Simulation summary

- Ni2CuV18P3 (space group P3, no. 143): SevenNet-l3i5 (machine-learned potential) (remark: doubtful: it includes the strain energy of another functional's geometry) energy of mixing ΔE_mix (reference states: V6NiP and V6CuP, both in space group P3) 0.232 meV per atom